1. NaCa3RuO6 (R-3c): HSE06 computed E$_g$^dir 2.86 eV